formula & space group & method & cell volume per atom [Å^3/atom] \\
\hline
Cr12InLu7O48 & C2 & r2SCAN & 13 \\
Nb3O6Ti & R-3 & r2SCAN & 13 \\